Simulation summary

Crystal; Space group; Case; measured; Method; Remark; Static permittivity
cubic hafnium(IV) nitride; -; +3% uniaxial deformation along [110]; Hf3N4 (amorphous): static permittivity = 30 (film, grown by atomic layer deposition); DFT-r2SCAN; -; 44.2
Li2Mg2TlGaO6; C2, monoclinic; ε_biax = +0.75% in the (001) plane; -; DFT-r2SCAN; -; 21.2
La3YS6; P3m1, trigonal; -; -; DFT-r2SCAN; -; 19.1
LiYS2; I41/amd, tetragonal; -; -; DFT-r2SCAN; -; 22.3
ZrS2Br2; C2/m, monoclinic; -; -; r2SCAN+D3(BJ)-ATM; -; 6.8
gamma-TaNO; -; -; -; DFT-r2SCAN; -; 34.4
BaSrYAsO6; F-43m; -; -; DFT-PBEsol; -; 27.5
Sr2Sc2O5; C2/m, monoclinic; -; -; DFT-r2SCAN; -; 13.4
ordered NaBa0.5Sr0.5Bi; P-4m2, tetragonal; -; -; r2SCAN+D3(BJ); -; 10.1
KSrRhH6; F-43m; -; -; DFT-PBEsol; -; 8.5
Ca2MgAsSb; Cmc21, orthorhombic; external pressure of 4 GPa; -; DFT-r2SCAN; -; 14.0
ScAlTa2O8; Imm2, orthorhombic; -; -; DFT-PBEsol; -; 47.2
HfSn2O6; P-31m, trigonal; -; -; DFT-PBEsol; -; 17.4
ordered Mg0.5Zn0.5S; I-42d, tetragonal; -; -; r2SCAN+D3(BJ); -; 7.2
Y2Ag2Se3S; Cm; at 2 GPa; -; DFT-r2SCAN; -; 13.1
K2SrSnS4; I-42m, tetragonal; -; -; r2SCAN+D3(BJ); -; 8.9
Ag2UO4; I4/mmm, tetragonal; -; -; DFT-r2SCAN; -; 29.8
Au2AsPO8; C2, monoclinic; -; -; DFT-r2SCAN; -; 5.9
GaAlBAs3; Imm2, orthorhombic; -; -; DFT-PBEsol; doubtful; 13.8
Ba2BiTaO6; R-3, rhombohedral; ε_biax = +2% in the (10-10) plane; -; DFT-PBEsol; doubtful: two programs disagree under PBEsol; 114.6
Ga3SiCN3; Pm, monoclinic; -; -; DFT-r2SCAN; -; 10.1
ordered KI0.25Cl0.25Br0.5; I-4, tetragonal; (001) in-plane biaxial strain of +2.25%, no out-of-plane cell relaxation; -; DFT-PBEsol; -; 3.8
copper(I) tetracyanoborate; P-43m, cubic; ε_biax = +2.4% in the (111) plane; -; N12; -; 3.1
CdAlAsSe; R3m, rhombohedral; -; -; DFT-PBEsol; doubtful; 11.5
Ca2HgF6; Immm, orthorhombic; ε_biax = +2.4% in the (001) plane; -; DFT-PBEsol; -; 10.2
LuYO4; Cm, monoclinic; -; -; DFT-PBEsol; -; 11.4
SrMgS4; I222, orthorhombic; -; -; DFT-PBEsol; -; 11.8
NaScBi2O6; R3, rhombohedral; -; -; r2SCAN+D3(BJ)-ATM; doubtful; 21.5
strontium gallate; P21, monoclinic; -; SrGa2O4 (P21/c): static permittivity = 9.2 (ceramic, microwave frequency, sintered at 1275 C); DFT-PBEsol; -; 10.1
ordered BaS0.2Se0.8; Immm, orthorhombic; -; -; DFT-PBEsol; -; 14.2
HfO2; P42/nmc; -; HfO2 (phase not stated): static permittivity = 25 (298 K); DFT-PBEsol; doubtful: two programs disagree under PBEsol; 82.1
rock-salt MgSe; Fm-3m; -3% uniaxial strain along [111]; -; DFT-PBEsol; -; 16.4